Simulation summary

- Ti4AlGeN2 (space group P-6m2): AM05 electronic DOS in a window of about ±0.2 eV centered on the Fermi energy 0.444 states/eV per atom
- CaLaAuCu (space group P3m1): r2SCAN+SOC electronic DOS in a window of about ±0.2 eV centered on the Fermi energy 0.887 states/eV per atom, Fermi-surface average of v_F 2.770 10⁵ m/s
- MgSc₂Pd₃ (space group P4/mmm), at 2.5 GPa: AM05 (remark: doubtful) electronic DOS in a window of about ±0.2 eV centered on the Fermi energy 0.486 states/eV per atom
- Ni₅Pb (space group Cmmm), with the lattice vectors of Ni₅Ge: rev-vdW-DF2 electronic DOS in a window of about ±0.2 eV centered on the Fermi energy 1.213 states/eV per atom
- ordered TaIn₀.₅Al₀.₅ (space group I4̄m2): HISS+SOC electronic DOS in a window of about ±0.2 eV centered on the Fermi energy 0.407 states/eV per atom, Fermi-surface average of v_F 4.667 10⁵ m/s
- Zr₅Zn (space group P6̄2m), applied [11̄00]–[112̄0] shear of +0.75%: v2-sregTM electronic DOS in a window of about ±0.2 eV centered on the Fermi energy 0.950 states/eV per atom
- LaTiC (space group Pmmn): HSE12s electronic DOS in a window of about ±0.2 eV centered on the Fermi energy 0.860 states/eV per atom
- NbO (space group Pm3̄m), -0.5% uniaxial deformation along [111]: DFT (LDA) electronic DOS in a window of about ±0.2 eV centered on the Fermi energy 0.389 states/eV per atom, energy relative to the unstrained structure 0.257 meV per atom, tension-positive uniaxial stress -1.458 GPa
- CrGa2S4 (space group P-3m1), +0.75% biaxial strain in the (0001) plane: rVV10 electronic DOS in a window of about ±0.2 eV centered on the Fermi energy 0.564 states/eV per atom, spin polarization near the Fermi level 50.63 %, largest on-site spin moment 3.168 μB, energy relative to the unstrained structure 0.704 meV per atom, mean in-plane normal stress in the tension-positive convention 0.710 GPa
- Co₃Ni (space group Pm3̄m), at 6 GPa: DFT (LDA) electronic DOS in a window of about ±0.2 eV centered on the Fermi energy 1.074 states/eV per atom, spin polarization near the Fermi level -63.92 %, largest on-site spin moment 1.566 μB
- Y₆AlGaN₂ (space group Fm3̄m), applied [110]–[001] shear of +6.75%: DFT-PBEsol electronic DOS in a window of about ±0.2 eV centered on the Fermi energy 0.380 states/eV per atom, energy relative to the unstrained structure 19.31 meV per atom, shear stress 4.385 GPa
- ordered Nb₀.₅Ta₀.₅ (space group Cmmm): WC electronic DOS in a window of about ±0.2 eV centered on the Fermi energy 1.447 states/eV per atom, Fermi-surface average of v_F 5.258 10⁵ m/s
- Ba2Zn2GeSn (space group P-6m2): PBEsol+D3(BJ) electronic DOS in a window of about ±0.2 eV centered on the Fermi energy 0.306 states/eV per atom
- KIrS₂ (space group R3̄m): DFT-PBEsol electronic DOS in a window of about ±0.2 eV centered on the Fermi energy 0.230 states/eV per atom, Fermi-surface average of v_F 2.273 10⁵ m/s
- W2GaC (space group P63/mmc): DFT-HSE06 electronic DOS in a window of about ±0.2 eV centered on the Fermi energy 0.422 states/eV per atom, G_Hill 108.5 GPa, Hill-averaged Young's modulus 281.7 GPa, second-order elastic constant C11 348.0 GPa, second-order elastic constant C12 122.0 GPa, second-order elastic constant C13 204.5 GPa
- ZrTiPd (space group P4/nmm), +1.6% equibiaxial strain in (001): DFT-PBEsol electronic DOS in a window of about ±0.2 eV centered on the Fermi energy 0.751 states/eV per atom, energy relative to the unstrained structure 2.862 meV per atom, mean in-plane normal stress in the tension-positive convention 2.085 GPa
- MgY₃C (space group Pm3̄m), +1% uniaxial deformation along [110]: DFT-HSE06 electronic DOS in a window of about ±0.2 eV centered on the Fermi energy 0.931 states/eV per atom, energy relative to the unstrained structure 0.889 meV per atom, tension-positive uniaxial stress 1.115 GPa
- PdNiP (space group P-62m): HSE12s electronic DOS in a window of about ±0.2 eV centered on the Fermi energy 0.333 states/eV per atom
- In₂BiSe (space group R3̄m), with the lattice vectors of In₂BiTe: optB86b-vdW electronic DOS in a window of about ±0.2 eV centered on the Fermi energy 0.496 states/eV per atom, Fermi-surface average of v_F 7.550 10⁵ m/s
- V2PdGa (space group P4/mmm): DFT-PBEsol electronic DOS in a window of about ±0.2 eV centered on the Fermi energy 0.928 states/eV per atom, Fermi-surface average of v_F 3.331 10⁵ m/s, second-order elastic constant C11 208.8 GPa, second-order elastic constant C12 220.0 GPa, second-order elastic constant C13 144.7 GPa, second-order elastic constant C33 284.2 GPa
- MgHf₂Zr (space group P4mm): DFT (LDA) electronic DOS in a window of about ±0.2 eV centered on the Fermi energy 0.938 states/eV per atom, Fermi-surface average of v_F 2.880 10⁵ m/s
- Zr₂PtSi₂ (space group Immm): DFT-HSE06 electronic DOS in a window of about ±0.2 eV centered on the Fermi energy 0.414 states/eV per atom
- Zr₂CoNi (space group P2₁/m), -1% equibiaxial strain in (001): SCAN+rVV10 electronic DOS in a window of about ±0.2 eV centered on the Fermi energy 0.818 states/eV per atom
- In₄N₃Sb (space group P3m1): r2SCAN+D3(BJ) electronic DOS in a window of about ±0.2 eV centered on the Fermi energy 0.188 states/eV per atom